Calculated properties

formula, symmetry, theory, result, experiment
ZrNi12B6, No. 166, r2SCAN, heat of formation -0.33 eV atom⁻¹, -
Mg3VO4, No. 65, r²SCAN+U shifted to the HSE06 gap, long-wavelength limit of the optical refractive index n∞ 1.84; ε_inf 3.37; RI at 589 nm 1.87; Δn(λ → ∞) 0.057; birefringence at a wavelength of 589 nm 0.070; Abbe value 42, -
La4YMg5, No. 123, r2SCAN, bulk modulus 34.9 GPa, -
SrIrPtGe2, No. 129, r2SCAN, EFG Vzz (Sr) 0.73 ×10²¹ V/m²; EFG asymmetry parameter η at the Sr site 0.00; magnitude of e²qQ/h at the Sr site 5.40 MHz; frequency of the uppermost Sr NQR line 0.900 MHz, -
Li3Ni2CoO6, C2/m, r²SCAN+U, average QTAIM atomic volume of Li 2.9 Å³; average QTAIM atomic volume of Ni 7.4 Å³; average QTAIM atomic volume of Co 7.0 Å³; average QTAIM atomic volume of O 11.5 Å³, -
EuAm3V4O16, P-4m2, r2SCAN, heat of formation -3.00 eV atom⁻¹, -
Mg6RuGa2, No. 189, r2SCAN, local magnetic moment on Ru 0.88 Bohr magnetons, -
Sr2Rh4PtSn3, No. 115, r2SCAN, Sn 5p orbital occupancy per atom 2.8; occupied Sn 5p band center relative to the Fermi level -3.07 eV, -
Sr3SiO5, No. 140, r²SCAN shifted to the HSE06 gap, ordinary-ray index of refraction at a wavelength of 589 nm 1.80; index of refraction for c-polarized light (589 nm) 1.79, "Sr3SiO5 (P4/ncc): refractive index 1.795 (at 589 nm, greatest principal value), refractive index 1.785 (at 589 nm, least principal value)"
La7In3, No. 71, r2SCAN, hyperbolic bandwidth 0.00 eV; interband ε2 averaged over 800–2500 nm 44, -
NaAmS2, R-3m, r2SCAN, "resistivity × MFP, worst axis 103 ×10⁻¹⁶ Ω m²; spin polarization P of the electric current 100 %", -
SrZn2O3, No. 71, r2SCAN, EFG Vzz (Sr) 1.57 ×10²¹ V/m²; EFG asymmetry parameter η at the Sr site 0.03; magnitude of e²qQ/h at the Sr site 11.6 MHz; frequency of the uppermost Sr NQR line 1.94 MHz; EFG Vzz (Zn) -2.77 ×10²¹ V/m²; EFG asymmetry parameter η at the Zn site 0.65, -